Computed values

compound; symmetry; case; theory; remark; result
wurtzite AlN; P63mc; Ge on Al's site next to interstitial H, charge +1, spin 1/2, about Cs symmetry; HSE; this charge is never the stable one; "spin population summed over all Al atoms 0.07 electrons; spin population summed over all Ge atoms 0.00 electrons; spin population summed over all H atoms 0.55 electrons; spin population summed over all N atoms 0.39 electrons"
α-Al2O3; -; Y-Zn pair (YAl–ZnAl), defect charge 0, electron spin 1/2, point symmetry ~C1; PBEsol on HSE06 geometries; -; "spin population summed over all Al atoms -0.01 electrons; spin population summed over all O atoms 0.96 electrons; spin population summed over all Y atoms 0.01 electrons; spin population summed over all Zn atoms 0.04 electrons"